First-principles data

When a neutral O interstitial in Ga6N5Sb (Pm) (24-atom cell, from the pure elements) is calculated with MACE-MPA-0 (machine-learned potential), the E_f is -1.32 eV.
When a neutral Rh vacancy in YRhZn4 (F-43m) (24-atom cell, from the pure elements) is calculated with HSE06 (remark: doubtful: it includes the strain energy of another functional's geometry), the E_f is 3.71 eV.
When a neutral vacancy on the In sublattice (V(In)) (site 4 of 4) in monoclinic In4NAs3 (#4) (supercell size: 32 atoms, reference: pure elements) is calculated with SCAN+rVV10 (remark: doubtful: it includes the strain energy of another functional's geometry), the E_f is 1.47 eV.
When a neutral vacancy on the Li sublattice (V(Li)) (site 2 of 2) in orthorhombic Cs2Li2ZrSe4 (#21) (supercell size: 36 atoms, reference: pure elements) is calculated with r2SCAN, the E_f is 3.33 eV.
We ran PBEsol on a neutral Zn-on-Pd antisite (Zn(Pd)) in tetragonal YPdZnGe2 (#119) (supercell size: 25 atoms, reference: pure elements) and found that its E_f is 1.60 eV.
When a neutral vacancy on the Sc sublattice (V(Sc)) (site 2 of 2) in rhombohedral Sc2GeSe4 (#160) (supercell size: 28 atoms, reference: pure elements) is calculated with rVV10, the E_f is 4.30 eV.
We ran optB88-vdW on a neutral vacancy on the Se sublattice (V(Se)) (site 2 of 3) in a sheet of WMoSSe3 (supercell size: 36 atoms, reference: pure elements) (remark: doubtful: it includes the strain energy of another functional's geometry) and found that its E_f is 2.22 eV.
When a neutral Cu-on-Pd antisite (Cu(Pd)) (site 6 of 7) in orthorhombic Pd14CuBi (#38) (supercell size: 32 atoms, reference: pure elements) is calculated with HSE06 (remark: doubtful: it includes the strain energy of another functional's geometry), the E_f is -0.01 eV.
We ran rMS-RPBEl on a neutral C interstitial in Y8Si3Te4Se (R-3m) (32-atom cell, from the pure elements) (remark: doubtful: it includes the strain energy of another functional's geometry) and found that its E_f is 1.86 eV.
When a neutral Au-on-P antisite in SrAuP (Pmmm) (24-atom cell, from the pure elements) is calculated with PBEsol, the E_f is 0.81 eV.
When a neutral Hf-on-Ca antisite (Hf(Ca)) in tetragonal Ca2HfPt7P3 (#119) (supercell size: 26 atoms, reference: pure elements) is calculated with r2SCAN+SOC (remark: doubtful: it includes the strain energy of another functional's geometry), the E_f is 1.56 eV.
When a neutral Sr self-interstitial (Sr(i)) in tetragonal SrCaMo2O8 (#119) (supercell size: 36 atoms, reference: pure elements) is calculated with PBEsol, the E_f is -0.22 eV.
We ran HSE06 on neutral B at an interstitial site (B(i)) in tetragonal SrRhSn (#129) (supercell size: 24 atoms, reference: pure elements) (remark: doubtful: it includes the strain energy of another functional's geometry) and found that its E_f is 1.05 eV.
When a neutral Pt vacancy (next to 4 Se and 2 Te) in a sheet of Pt2Se3Te (24-atom cell, from the pure elements) is calculated with LDA (remark: doubtful: it includes the strain energy of another functional's geometry), the E_f is 2.19 eV.
We ran PBEsol on a neutral vacancy on the Se sublattice (V(Se)) in trigonal MnNiSe2 (#164) (supercell size: 36 atoms, reference: pure elements) and found that its E_f is 1.98 eV.
When a neutral vacancy on the Ge sublattice (V(Ge)) (site 2 of 11) in monoclinic SnGe11 (#6) (supercell size: 24 atoms, chemical potential limit: Sn-rich) is calculated with PET-OMAD-S (machine-learned potential) (remark: doubtful: a label or description may not fit the structure that was computed), the E_f is 1.41 eV.
We ran HSE06 on a neutral Mg-on-Te antisite (Mg(Te)) in monoclinic Mg2TeO5 (#15) (supercell size: 48 atoms, reference: pure elements) and found that its E_f is 3.55 eV.
When a neutral vacancy on the Au sublattice (V(Au)) (site 2 of 2) in tetragonal Mg2Sc2Au2AgZn (#115) (supercell size: 32 atoms, reference: pure elements) is calculated with r2SCAN, the E_f is 2.34 eV.
When a neutral Hf-on-Ti antisite (site 2 of 2) in HfTi3Mo4C8 (P2/m) (32-atom cell, from the pure elements) is calculated with PBEsol, the E_f is 0.19 eV.
When a neutral Pd vacancy in Mg5Pd (P4/mmm) (24-atom cell, Pd-rich) is calculated with r2SCAN+SOC (remark: doubtful: it includes the strain energy of another functional's geometry), the E_f is 1.76 eV.
When a neutral O vacancy (4-fold site) in NaSc2BiO6 (R3) (40-atom cell, from the pure elements) is calculated with PBEsol, the E_f is 2.14 eV.
When a neutral S self-interstitial (S(i)) in orthorhombic Tl2Au4S3 (#59) (supercell size: 36 atoms, reference: pure elements) is calculated with HSE06, the E_f is 0.84 eV.
When a neutral Ta-on-Mo antisite (Ta(Mo)) (next to 2 Mo and 6 W) in monoclinic TaW8Mo3 (#12) (supercell size: 36 atoms, reference: pure elements) is calculated with GAM (remark: doubtful: it includes the strain energy of another functional's geometry), the E_f is -0.37 eV.
When a neutral Zn-on-La antisite (Zn(La)) (site 1 of 2) in orthorhombic La3ZnO6 (#36) (supercell size: 40 atoms, reference: pure elements) is calculated with HSE06 (remark: doubtful: it includes the strain energy of another functional's geometry), the E_f is 9.72 eV.